Calculated properties

Ti(CH3)2Cp2 adsorbed on Si-terminated C54-TiSi2(111) precovered with 17.6 Ti per nm², slab cell with a surface area of 1.82 nm² by rev-vdW-DF2 (remark: this method missed its lab check on clean surfaces; the program warned about an electronic state; it may split as it lands; it binds differently on the clean surface) -> change in adsorption energy relative to the clean surface (positive = weaker binding) -2.18 eV
single Ir atom on free-standing ML 1H-NbS2 with one empty S column, in its adsorbed configuration by rev-vdW-DF2 -> net Bader charge of Ir -0.82 e, atomic moment of iridium by Hirshfeld analysis 0.00 Bohr magnetons, total magnetisation 0 Bohr magnetons, shortest Ir–Nb interatomic distance 2.44 angstrom